With HSE06, we obtain for KAlSe2 (I4/mcm) a computed band gap of 3.93 eV.